subsurface interstitial N under the Ta(110) surface, 1.6 N atoms/nm², most stable site up to 2.15 Å deep / rev-vdW-DF2 / greatest distance moved by a host atom 0.58 Å / deformation energy E_def of the host lattice 1.03 eV
TS for O penetration into the Al/Rh-terminated RhAl(110) surface, the most weakly bound atom of an adsorbed layer of 5.3 O atoms/nm² (4 per cell), with the others left on the surface, between its most stable site up to 2.15 Å deep and that 2.15 to 4.3 Å deep / rev-vdW-DF2 / maximal host-lattice displacement u_max produced jointly by all O atoms in the cell 0.43 Å / host deformation energy E_def (per cell, all O atoms combined) 2.21 eV
the transition state for diffusion of O into the Si-terminated tetragonal MoSi2(112) surface, 1.2 O atoms/nm², between its most stable site up to 2.15 Å deep and that 2.15 to 4.3 Å deep / rev-vdW-DF2 / greatest distance moved by a host atom 0.60 Å / deformation energy E_def of the host lattice 1.46 eV
H adsorbed on W(110), H at 1.8 at./nm², strongest binding site / rev-vdW-DF2 / greatest distance moved by a host atom 0.03 Å / deformation energy E_def of the host lattice 0.02 eV
subsurface interstitial O under the Al/Ir-terminated IrAl(110) surface, 2.0 O atoms/nm², most stable site 2.15 to 4.3 Å deep / rev-vdW-DF2 (remark: a whole plane shifted sideways, so it may depend on the slab's size) / greatest distance moved by a host atom 0.62 Å / deformation energy E_def of the host lattice 2.05 eV
P adsorbed on Cu(110), P at 1.8 at./nm², strongest binding site / rev-vdW-DF2 / greatest distance moved by a host atom 0.17 Å / deformation energy E_def of the host lattice 0.15 eV
saddle-point configuration for an inward O hop at the Si-terminated CoSi2(111) surface, O areal density 2.0 × 10¹⁴ cm⁻², lowest-energy subsurface site no deeper than 2.58 Å ↔ lowest-energy site at 2.58–5.16 Å depth / rev-vdW-DF2 / greatest distance moved by a host atom 0.66 Å / deformation energy E_def of the host lattice 1.64 eV
transition state for diffusion of C into the stepped Mo(321) surface, C coverage 1.8 × 10¹⁴ cm⁻², lowest-energy adsorption site ↔ lowest-energy subsurface site no deeper than 2.15 Å / rev-vdW-DF2 / greatest distance moved by a host atom 0.68 Å / deformation energy E_def of the host lattice 1.97 eV
atomic oxygen incorporated interstitially in tetragonal WSi2 just below its Si-terminated (112) facet, 1.2 oxygen atoms per nm², in the most stable of the sites lying 2.15 to 4.3 Å under the surface / rev-vdW-DF2 / greatest distance moved by a host atom 0.45 Å / deformation energy E_def of the host lattice 1.71 eV
O adsorbed on Rh(111), 6 O adatoms per cell (10.6 nm⁻²), the most weakly bound one in its preferred site while the rest remain adsorbed / rev-vdW-DF2 / maximal host-lattice displacement u_max produced jointly by all O atoms in the cell 0.24 Å / host deformation energy E_def (per cell, all O atoms combined) 0.46 eV
interstitial F in the subsurface of Si-terminated Mo3Si(110), 1.5 fluorine atoms per nm², in the most stable of the sites lying 2.15 to 4.3 Å under the surface / rev-vdW-DF2 / greatest distance moved by a host atom 0.55 Å / deformation energy E_def of the host lattice 2.04 eV
saddle-point configuration for an inward B hop at the Ru(0001) surface, B areal density 1.7 × 10¹⁴ cm⁻², lowest-energy subsurface site no deeper than 2.15 Å ↔ lowest-energy site at 2.15–4.3 Å depth / rev-vdW-DF2 / greatest distance moved by a host atom 0.30 Å / deformation energy E_def of the host lattice 2.25 eV
interstitial hydrogen impurity just beneath the (111) face of platinum, H coverage 14.8 atoms/nm² (7 per cell), most weakly bound atom at its most stable subsurface site within 2.15 Å of the surface, the rest staying adsorbed / rev-vdW-DF2 / maximal host-lattice displacement u_max produced jointly by all H atoms in the cell 0.44 Å / host deformation energy E_def (per cell, all H atoms combined) 0.53 eV